First-principles data

rev-vdW-DF2 predicts that C10HgMn2O10 in P-1 (at 4.5 GPa) has a directionally averaged hole effective mass (harmonic mean) of 2.746 m_e.
r2SCAN predicts that 15R-zinc sulfide (+0.75% [0001] uniaxial strain) has a directionally averaged hole effective mass (harmonic mean) of 0.483 m_e, a strain energy of 0.386 meV atom⁻¹ and a uniaxial stress σ (positive in tension) of 0.949 GPa. Measurements on unstrained ZnS (wurtzite, P63mc) find a hole mass of 0.6 m_e.